Simulation summary

HISS gives the Mg<sub>Si</sub>–V<sub>O</sub> center in low quartz (O<sub>2</sub>Si) (spin magnetic moments of 1 and 0 μB in charge states +1 and 0, respectively) (remark: such values missed their lab check) an emission width at 0 K (electron capture at charge +1) of 0.72 eV.
HSE06 predicts that the Al<sub>Hf</sub>–V<sub>O</sub> center in monoclinic HfO<sub>2</sub> (P2<sub>1</sub>/c) (on O bonded to 4 Hf at 2.20 Å on average, magnetization 0 μB per cell at charge -1 and 1 μB per cell at charge -2) (remark: the pair isn't bound at some charges; the host also self-traps holes; such values missed their lab check) has an emission width at 0 K (hole capture at charge -2) of 0.49 eV.
r²SCAN gives Mo on Al's site in alpha-Al2O3 (R-3c) (net spin 0 μB at charge -3 and 1 μB at charge -4, in a metastable form at charge -3) (remark: a lower electronic state was found; an unsure charge correction; such values missed their lab check) an emission width at 0 K (hole capture at charge -4) of 0.68 eV.
DD-r²SCAN gives Fe<sub>Si</sub> in 3C-CSi (spin magnetic moments of 4 and 5 μB in charge states 0 and -1, respectively) (remark: such values missed their lab check) an emission width at 0 K (electron capture at charge 0) of 0.37 eV and an emission width at 0 K (hole capture at charge -1) of 0.35 eV.
HISS gives O on N's site next to a vacancy of Ga in wurtzite GaN (P63mc) (net spin 1 μB at charge -1 and 0 μB at charge -2) (remark: such values missed their lab check) an emission width at 0 K (electron capture at charge -1) of 0.46 eV and an emission width at 0 K (hole capture at charge -2) of 0.44 eV.
r²SCAN predicts that Au on C's site in C (Fd-3m) (net spin 2 μB at charge -1 and 1 μB at charge -2) (remark: such values missed their lab check) has an emission width at 0 K (hole capture at charge -2) of 0.15 eV.
HSE06 gives the Ga<sub>Al</sub>–V<sub>N</sub> center in wurtzite AlN (P6<sub>3</sub>mc) (spin magnetic moments of 0 and 1 μB in charge states +1 and 0, respectively) (remark: such values missed their lab check) an emission width at 0 K (electron capture at charge +1) of 0.49 eV and an emission width at 0 K (hole capture at charge 0) of 0.51 eV.